Q: What does r²SCAN+rVV10 give for In4Sb3P (Pmm2)?
A: The average volume per atom is 32.2 Å^3/atom.

Q: What does r2SCAN give for Zr3Fe3SiP2 (P-62m) (no spin)?
A: The average volume per atom is 14.1 Å^3/atom.

Task: estimate the r2SCAN result for Ni2Zr2Hf (Pnnm).
Answer: average volume per atom 17.9 Å^3/atom

Q: What does SCAN give for WZrO4 (P21/c)?
A: The average volume per atom is 11.7 Å^3/atom.

Task: estimate the r2SCAN result for Ba21OSe6S8F12 (Cm).
Answer: average volume per atom 28.7 Å^3/atom

Q: What does LDA give for Cu2ScSi2 (I4/mmm)?
A: The average volume per atom is 13.8 Å^3/atom.

Task: estimate the r2SCAN result for V7Li2S8 (P-3m1).
Answer: average volume per atom 15.6 Å^3/atom

Task: estimate the r²SCAN+rVV10 result for Ga2LiCsTe2S2 (C2/m).
Answer: average volume per atom 29.2 Å^3/atom

Task: estimate the r2SCAN result for Na6WO8 (P21/m).
Answer: average volume per atom 14.6 Å^3/atom

Task: estimate the r2SCAN result for AlLiSi2N4 (I-4).
Answer: average volume per atom 9.6 Å^3/atom

Q: What does r²SCAN+U give for NiCuAsO4 (Cmcm)?
A: The average volume per atom is 10.8 Å^3/atom.

Task: estimate the r²SCAN+D4 result for Hf2TiS6 (P-3m1).
Answer: average volume per atom 21.7 Å^3/atom

Q: What does r2SCAN give for Ru4GaAl4Ge (P4mm)?
A: The average volume per atom is 13.6 Å^3/atom.

Q: What does r2SCAN give for CaHfO3 (R-3)?
A: The average volume per atom is 13.5 Å^3/atom.

Q: What does r2SCAN give for SnRuTi2 (F-43m)?
A: The average volume per atom is 16.4 Å^3/atom.

Q: What does r²SCAN+rVV10 give for SnZnLiSbO6 (Pnn2)?
A: The average volume per atom is 11.1 Å^3/atom.

Task: estimate the r2SCAN result for WLi4O5 (C2/c).
Answer: average volume per atom 10.2 Å^3/atom

Task: estimate the r2SCAN result for GaCuSr (P213).
Answer: average volume per atom 23.6 Å^3/atom

Task: estimate the r²SCAN+U result for V3B2O6 (Pnnm).
Answer: average volume per atom 9.9 Å^3/atom

Task: estimate the r2SCAN result for Ti14Zr2ScAuCd14O48 (R3).
Answer: average volume per atom 12.0 Å^3/atom

Task: estimate the r2SCAN result for Ir2Ni10Y5 (Imm2).
Answer: average volume per atom 15.9 Å^3/atom

Q: What does r2SCAN give for Hf30AuC15PBr29 (Cm)?
A: The average volume per atom is 21.3 Å^3/atom.

Q: What does r2SCAN give for InSbO4 (I41md)?
A: The average volume per atom is 12.3 Å^3/atom.

Task: estimate the r2SCAN result for Zr6Pb2C3H4 (R-3m).
Answer: average volume per atom 14.2 Å^3/atom